non-crystalline SiO₂ with 4.1 surface OH groups per square nanometer, HfI4 adsorbed on a full inhibitor layer of acetic acid (bound by AcOH + OH* → C2H3O2* + H2O; 3.4 per nm²), 10 Pa gas pressure, 1.45 nm² cell | transition-state theory on HSE06-D3(BJ)//r2SCAN+rVV10 (remark: not checked against measurements; one patch of a glass that a learned potential made; the slab has a lower form; with estimated vibrations) | log10 of the equilibrium fractional coverage by the intact molecule, ignoring reactions (250 °C) 0.0